Calculated properties

Crystal; Symmetry; Case; Theory; Remark; Result
petedunnite (CaZnSi2O6); C2/c; Li on Zn's site, in the growth that favours it most; r²SCAN with HSE06 band edges; further charges may be stable; "formation energy at the VBM for charge state 0 1.87 eV; formation energy at the VBM for charge state -1 3.19 eV"
Ba6Sc2Al4O15; P2/c; V_{Ba}, 4g site at (0.03, 0.25, 0.59), under growth conditions most favorable to the defect; r²SCAN with HSE06 band edges; further charges may be stable; "formation energy at the VBM for charge state 0 3.86 eV; formation energy at the VBM for charge state -1 4.96 eV; formation energy at the VBM for charge state -2 6.25 eV"
Ba2YGaTe5; Cmc21; V_{Ba}, 4a (0, 0.13, 0.36), allowed μ_i giving the lowest defect ΔH_f; r²SCAN+rVV10 with HSE06 band edges; further charges may be stable; "formation energy at the VBM for charge state +2 1.37 eV; formation energy at the VBM for charge state 0 1.94 eV; formation energy at the VBM for charge state -1 2.29 eV; formation energy at the VBM for charge state -2 2.88 eV"
Ag2HgSiS4; Pmn21; P on Si's site, in the growth that favours it most; r²SCAN with HSE06 band edges; -; "formation energy at the VBM for charge state +1 -0.57 eV; formation energy at the VBM for charge state 0 1.07 eV; formation energy at the VBM for charge state -1 2.79 eV"
diopside (CaMgSi2O6); C2/c; Mg vacancy, in the growth that favours it most; r²SCAN with HSE06 band edges; further charges may be stable; "formation energy at the VBM for charge state +1 4.47 eV; formation energy at the VBM for charge state 0 5.75 eV; formation energy at the VBM for charge state -1 6.39 eV; formation energy at the VBM for charge state -2 8.88 eV"
zinc blende InP; F-43m; Ca_{In}, growth conditions giving the lowest defect formation energy; r²SCAN+rVV10 with HSE06 band edges; -; "formation energy at the VBM for charge state +1 3.09 eV; formation energy at the VBM for charge state 0 2.36 eV; formation energy at the VBM for charge state -1 2.45 eV"
HgCdS2; Pna21; Hg on Cd's site, in the growth that favours it most; r²SCAN+rVV10 with HSE06 band edges; -; "formation energy at the VBM for charge state +2 0.38 eV; formation energy at the VBM for charge state 0 0.09 eV"
ScSiTe3; P-31m; V_{Sc}, growth conditions giving the lowest defect formation energy; r²SCAN+rVV10 with HSE06 band edges; further charges may be stable; "formation energy at the VBM for charge state +2 1.65 eV; formation energy at the VBM for charge state +1 1.43 eV; formation energy at the VBM for charge state 0 1.90 eV; formation energy at the VBM for charge state -1 2.49 eV; formation energy at the VBM for charge state -2 3.35 eV; formation energy at the VBM for charge state -3 4.56 eV"
Al2CS; I-42d; S_{Al}, growth conditions giving the lowest defect formation energy; r²SCAN with HSE06 band edges; -; "formation energy at the VBM for charge state +3 3.69 eV; formation energy at the VBM for charge state +2 3.71 eV; formation energy at the VBM for charge state +1 4.10 eV; formation energy at the VBM for charge state 0 5.24 eV; formation energy at the VBM for charge state -1 7.16 eV"
ordered Cd0.5Zn0.5Te; P-4m2; Cd_{i}, growth conditions giving the lowest defect formation energy; r²SCAN+rVV10 with HSE06 band edges; further charges may be stable; "formation energy at the VBM for charge state +2 -0.07 eV; formation energy at the VBM for charge state +1 1.05 eV; formation energy at the VBM for charge state 0 2.38 eV"
Sr2Sb2O2Se3; C2/m; Li on Sr's site, in the growth that favours it most; r²SCAN with HSE06 band edges; By its imaginary polar vibration the perfect crystal would distort at 0 K, and these numbers are for the undistorted form; "formation energy at the VBM for charge state 0 0.41 eV; formation energy at the VBM for charge state -1 0.41 eV"
C12H12CdCl2N2O2; P-1; V_{C}, 2i site at (0.41, 0.83, 0.52), in equilibrium with the host's decomposition products; r²SCAN+rVV10 with HSE06 band edges; -; "formation energy at the VBM for charge state +1 0.62 eV; formation energy at the VBM for charge state 0 0.90 eV; formation energy at the VBM for charge state -1 4.73 eV; formation energy at the VBM for charge state -2 8.86 eV"